{"formula": "SrAg2ZrSn2", "sg": "R3m", "case": "-1.6% (0001) biaxial strain", "xc": "DFT (PBEsol)", "lattice constant a [angstrom]": 4.558, "lattice parameter c [angstrom]": 24.54, "mass density [g/cm³]": 7.131, "mean NN distance [angstrom]": 2.797, "distance from strontium to the closest atom in its first coordination shell [angstrom]": 2.977, "maximum distance from Sr to its first-shell neighbors [angstrom]": 3.525}
{"formula": "SbTe4", "sg": "P4/mcc", "case": "+1.6% (001) biaxial strain", "xc": "DFT (PBEsol)", "lattice constant a [angstrom]": 6.441, "lattice parameter c [angstrom]": 7.537, "mass density [g/cm³]": 6.714, "mean NN distance [angstrom]": 2.951, "distance from antimony to the closest atom in its first coordination shell [angstrom]": 3.219, "maximum distance from Sb to its first-shell neighbors [angstrom]": 3.219}
{"formula": "PbPtAs2", "sg": "R3m", "case": "at 4 GPa", "xc": "DFT (PBEsol)", "lattice constant a [angstrom]": 3.987, "mass density [g/cm³]": 9.263, "mean NN distance [angstrom]": 2.461, "mean distance between the platinum site and the 4 closest atoms [angstrom]": 2.391}
{"formula": "Ga3NPAs", "sg": "Cm", "case": "+0.5% (001) biaxial strain", "xc": "DFT (PBEsol)", "lattice constant a [angstrom]": 12.28, "lattice constant b [angstrom]": 3.693, "lattice parameter c [angstrom]": 10.27, "mass density [g/cm³]": 5.176, "mean NN distance [angstrom]": 2.116, "distance from phosphorus to the closest atom in its first coordination shell [angstrom]": 2.329}